Task: estimate the r2SCAN+rVV10 result for the reaction N-H* + Sb(OEt)3 → N-Sb(OEt)2* + EtOH (first ligand exchange) on β-Si3N4(0001) with 6.0 surface NH2 and 6.0 surface NH species per square nanometre (lateral cell area of 1.50 nm²).
Answer: length of the new Sb-N bond in the product 1.99 Å